{"formula": "pristine surface of amorphous InGaZnO4", "case": "surface Zn atom (bonded to 3 O, and to N of the adsorbate; 1.6 Å below the adsorbate-free surface's top heavy atom) beside intact adsorbed HNMe2, at a coverage of 0.86/nm²", "xc": "r2SCAN+rVV10", "remark": "one small patch, and a learned potential made the glass", "d_min(Zn–O) [Å]": 1.91, "d_max(Zn–O) [Å]": 2.04, "surface–adsorbate Zn–N bond length [Å]": 2.04}